DFT results

r2SCAN ΔSCF gives a Ga atom (neighbours O at 1.82, 1.84, 1.88, 2.01 and 2.28 Å; nearest metal Zn at 2.87 Å) in non-crystalline InGaZnO₄ (pristine, quenched model 2) (remark: not checked against measurements; a learned potential made the glass) a ΔBE(Ga 2p) relative to the Ga mean in the defect-free film of 0.09 eV.
r2SCAN ΔSCF predicts that substitutional Ge on the Ga site neighboring a native O interstitial (Ge_{Ga}–Oᵢ) in beta-Ga₂O₃ (space group C2/m) (charge -1, on the Ga site with 4 O at 1.84 to 1.87 Å, atom: Ga with 5 O at 1.87 to 1.95 Å, 1.9 Å from the defect) (remark: such values missed their lab check, which had only other elements) has a Ga 2p core-level shift relative to the same site in the perfect crystal of -0.76 eV, a ΔEB(Ga 2p) relative to the perfect-crystal Ga site average of -0.72 eV, an initial-state Ga 2p binding-energy shift with respect to the corresponding site in the pristine crystal of -0.77 eV and a final-state contribution to the Ga 2p core-level shift relative to the same site in the perfect crystal of 0.01 eV.